Computed values

Within PBEsol, the S-phase MgCuAl₂(001) surface (slab thickness = 10.7 Å) is found to have a work function of 4.24 eV. Cs substituting for K in K2Na3Br5 in I4/mmm (1 in 10) was studied in PBEsol, where its substitution energy equals 0.29 eV. Within LDA, ordered Ga₀.₁₂₅Al₀.₈₇₅ in R3̄m, #166 is found to have a lattice constant a of 2.811 Å, a lattice constant c of 55.81 Å, a density of 3.373 g/cm³, a mean distance to the nearest neighbour of 2.811 Å and a shortest distance between two atoms of 2.811 Å. Within PBEsol+U, the (010) surface of brookite TiO2 in Pbca (4.6 Å film) is found to have a theoretical smallest direct gap of 3.685 eV. In the lab, bulk TiO2 (brookite, Pbca) shows a band gap of 3.2 eV (direct).